DFT results

crystal  space group  method  hole eff. mass (directional harmonic avg.) [m₀]
HfLi<sub>2</sub>Cl<sub>6</sub>  R-3, No. 148  mBEEF  1.914